DFT results

Task: estimate the r2SCAN+rVV10 on rev-vdW-DF2 geometries result for an ordered monolayer of the phosphonic acid C18H39O3P (R-PO(OH)2 → RPO3H* + ½ H2, R = octadecyl) on bare Ru(0001) (3.17 molecules per nm², 1 per cell) (remark: this kind of calculation missed its lab check; such changes were mostly too negative).
Answer: work function change upon coating -2.22 eV

Q: What does r2SCAN give for P on Al's site in Al8SbAs7 [F-43m] (an ordered alloy, on the 16e site with 3 As + 1 Sb neighbours at a mean 2.49 Å)?
A: The unpaired electron number in the q = +2 state is 0.0, the unpaired electron number in the q = +1 state is 1, the unpaired electron number in the q = 0 state is 0.0 and the on-site magnetic moment of P in the +1 charge state, integrated over the PAW sphere is 0.11 μB.

Q: What does HSE06 give for a N_{P}-V_{Ga} pair in zinc-blende gallium(III) phosphide (charge -1, spin 1, about C3v symmetry, nucleus: P with 3 Ga at 2.34 to 2.36 Å, with the most spin, mean of 3 alike) (remark: the isotropic part lacks core polarization)?
A: The ³¹P HFC Axx (principal value of smallest magnitude) is 177 MHz, the ³¹P principal hyperfine coupling constant (intermediate in magnitude) is 180 MHz and the largest-magnitude principal value of the ³¹P hyperfine tensor is 413 MHz.

Task: estimate the ωB97X-D3(BJ) result for gaseous Ga(OH)(Me-amd)2⁻ (doublet, rearranged, anion of: bis(N,N'-dimethylacetamidinato)(hydroxo)gallium) (remark: the ion is at best metastable).
Answer: ZPVE 7.551 eV

Q: What does RPBE//rev-vdW-DF2 give for TiCpCl adsorbed on Si/Ti-terminated Ti5Si3(0001) (remark: the same calculation in rev-vdW-DF2 missed its lab check; the program warned about an electronic state)?
A: The formation energy ΔEf with respect to solid titanium and gaseous CH4, HCl and H2 is 3.26 eV.

Task: estimate the PBE0-D3(BJ)//ωB97X-D3(BJ) result for the gas-phase dissociative ionization e⁻ + GeH2(NMe2)2 → GeH2(NMe2) + NMe2⁺ (rearranged) + 2 e⁻ (remark: not checked against measurements).
Answer: thermodynamic threshold (T = 0 K) 8.71 eV

Q: What does r2SCAN ΔSCF on r2SCAN+rVV10 geometries give for an N atom (in C6H7N; bonded to 2 H and C, and to Zn of the surface; donating an H bond to S) of reacted aniline (bonded to the surface, from which H2S came loose) on zinc-blende ZnS(110) with as many H2S as top-layer Zn, one in three dissociated to SH and H (surface concentration Γ = 0.82 nm⁻²) (remark: its lab check passed, but had no case like this; the surface is metastable, as it has a lower form; other products may be lower)?
A: The BE(N 1s) relative to E_vac of the surface prior to adsorption (single-line experimental calibration) is 404.74 eV.

Task: estimate the PBEsol ΔSCF on HSE06 geometries result for an O atom (bonded to 2 Si at 1.62 Å with an angle of 128°; 2.5 Å from the defect's centre; 3.6 Å into the amorphous SiO2 from the interface) at interstitial H (charge 0; spin moment 1 μB; 1.8 Å into the amorphous SiO2 from the interface) in a stack of SiO2/Si0.5Ge0.5(001) stack with the Si0.5Ge0.5 coherently strained to silicon (remark: atoms' shifts narrowly missed their lab check; one small model of the interface; the alloy is an ordered stand-in).
Answer: initial-state contribution to the O 1s core-level shift relative to the same atom without the defect -0.22 eV and final-state component of the O 1s CLS vs. the same atom in the defect-free cell 0.25 eV